First-principles data

Formula & Functional & Remark & Thermochemical threshold energy at 0 K [eV] \\
\hline
the gas-phase ion-pair formation e⁻ + Ru(EtCp)Me(CO)2 → Ru(EtCp)Me(CO)⁻ + CO⁺ + e⁻ & B2GP-PLYP-D3(BJ)//ωB97X-D3(BJ) & not checked against measurements & 14.98 \\
dissociative electron attachment to gas-phase SnH2Cl yielding Cl⁻ and SnH2 & r2SCAN-D4//ωB97X-D3(BJ) & not checked against measurements & -0.53 \\
reaction Rh(CO)(NO)(g) + e⁻ → Rh(NO)(g) + CO⁺(g) + 2e⁻ & CCSD(T)//ωB97X-D3(BJ) & not checked against measurements; some of this molecule's thresholds have a large triples correction & 15.86 \\
reaction ZnH(SiH3)(g) + e⁻ → ZnH(g) + SiH3⁺(g) + 2e⁻ & r2SCAN-D4//ωB97X-D3(BJ) & not checked against measurements & 11.11 \\
gas-phase dissociative electron attachment e⁻ + LaHEt2 → LaHEt⁻ (rearranged) + C2H5 & r2SCAN-D4//ωB97X-D3(BJ) & not checked against measurements & 1.98 \\
gas-phase dissociative electron attachment e⁻ + Ga(SMe)3 → Ga(SMe)2 + SMe⁻ & B2GP-PLYP-D3(BJ)//ωB97X-D3(BJ) & not checked against measurements & 1.63 \\
ReO2⁻ formation through loss of neutral NH2 in DEA to gaseous ReO2(NH2) & r2SCAN-D4//ωB97X-D3(BJ) & not checked against measurements & 2.30 \\
dissociative ionization of gas-phase MoF4 by electron impact to give MoF3⁺ + F + 2e⁻ & B2GP-PLYP-D3(BJ)//ωB97X-D3(BJ) & not checked against measurements & 14.01 \\